Simulation summary

SOGGA predicts that LaCuAl3 [#107] (in the LaAuAl3 lattice) has a (ρλ)_c of 25.14 10⁻¹⁶ Ω m².
DFT-PBEsol predicts that barium disilicide [#194] (in the SrSi2 lattice) has a (ρλ)_c of 23.24 10⁻¹⁶ Ω m².
DFT (r2SCAN) predicts that LaPt2Zn3 [#191] (in the SrPt2Zn3 lattice) has a (ρλ)_c of 6.937 10⁻¹⁶ Ω m².
DFT (r2SCAN) predicts that Y2AuIn [#123] has a (ρλ)_c of 13.29 10⁻¹⁶ Ω m².
DFT-PBEsol gives YPdAu4 [#160] a (ρλ)_c of 18.43 10⁻¹⁶ Ω m².
DFT (r2SCAN) gives HfCdZn [#129] (in the HfAgZn lattice) a (ρλ)_c of 20.17 10⁻¹⁶ Ω m².
DFT (r2SCAN) predicts that YAuNiGe2 [I-4m2] has a (ρλ)_c of 9.520 10⁻¹⁶ Ω m².
DFT (r2SCAN) gives Li5Se [P-62m] a (ρλ)_c of 26.63 10⁻¹⁶ Ω m².
DFT (r2SCAN) gives Y2HfAs3 [P-3m1] a (ρλ)_c of 44.35 10⁻¹⁶ Ω m².
DFT-PBEsol predicts that ZnLaNi2As2 [#164] (in the MgLaNi2As2 lattice) has a (ρλ)_c of 16.63 10⁻¹⁶ Ω m².
DFT-PBEsol predicts that Ti4Rh [#166] has a (ρλ)_c of 14.70 10⁻¹⁶ Ω m², a ν_VRH of 0.296, a speed of sound (longitudinal, polycrystalline) of 6.162 km s⁻¹, a polycrystalline transverse sound velocity of 3.315 km s⁻¹ and a Debye temperature from elastic constants of 442.6 K.
DFT (r2SCAN) predicts that MgRh2AgB [#123] has a (ρλ)_c of 38.27 10⁻¹⁶ Ω m².